Calculated properties

## orthorhombic KOsO$_2$F$_2$ (No. 20)
r2SCAN+rVV10 results
mean altermagnetic band splitting: 0.221 eV
altermagnetic (AM) stabilisation energy ΔE = min(E$_{non}$-AM) − min(E$_{AM}$): 0.2 meV per magnetic atom